Calculated properties

Within hybrid DFT (HSE06), the (11-20) surface of Pt2PdGe4 in No. 166 (thickness t = 6.0 Å) is found to have a calculated energy gap of 0.00 eV.